Calculated properties

TaVNi6 [Cmmm] | DFT-r2SCAN | length of lattice vector a: 5.020 Å | cell length b: 7.262 Å | c-axis length: 5.028 Å | density: 10.58 g/cc | nearest-neighbor distance averaged over all atoms: 2.477 Å | shortest V–neighbor distance in the first coordination shell: 2.510 Å
SrAg₂Al₃ [P6/mmm] | DFT-r2SCAN | length of lattice vector a: 5.628 Å | c-axis length: 4.414 Å | density: 5.271 g/cc | nearest-neighbor distance averaged over all atoms: 2.825 Å
BBr₃ [P6₃/m], P = 4 GPa | HSE06+D3 | length of lattice vector a: 6.046 Å | c-axis length: 6.224 Å | density: 4.223 g/cc | nearest-neighbor distance averaged over all atoms: 1.881 Å | shortest B–neighbor distance in the first coordination shell: 1.881 Å | maximum first-shell bond length around boron: 1.881 Å [observed: BBr3 (BCl3 type, P63/m) at ambient pressure: a = 6.406, c = 6.864 Å (90 K); BBr3 (hexagonal, P63/m) at ambient pressure: density 3.41 g/cm³ (calculated from unit cell)]
Cu2HgSnSe2Te2 [Fmm2], +1% uniaxial strain along [010] | DFT-r2SCAN | length of lattice vector a: 8.665 Å | cell length b: 8.601 Å | c-axis length: 11.82 Å | density: 6.479 g/cc | nearest-neighbor distance averaged over all atoms: 2.536 Å | shortest Cu–neighbor distance in the first coordination shell: 2.450 Å